Calculated properties

We ran r²SCAN with hybrid band edges on the AlGaAs₂/a-Hf₀.₇Al₀.₃O₁.₈₅ interface (remark: a learned potential made the glass; this method failed its lab check) and found that its electron tunneling barrier is 1.351 eV and its hole tunneling barrier is 3.29 eV.

We ran r²SCAN+rVV10 on vacancy-ordered double perovskite Cs₂ZrCl₆(110) with a cubic Gd₂O₃(110) overlayer and found that its ideal work of separation (W_sep) is 0.31 J/m², its shortest interfacial contact distance is 2.76 Å and its interfacial dipole shift is -0.63 eV.